Simulation summary

Task: estimate the r2SCAN meta-GGA result for InGaAl3Sb5(010) in Imm2, No. 44 (4.4 Å film).
Answer: surface energy γ 0.49 J m-2